Task: estimate the HSE06 on r2SCAN+rVV10 geometries result for a CaTiO3/CaHfO3 superlattice (perovskite structure, (001) orientation) (alternating 1 and 1 cation planes, zero stress) (remark: not checked against measurements).
Answer: E − 0.5 E(perovskite CaTiO3) − 0.5 E(perovskite CaHfO3) 65.9 meV per formula unit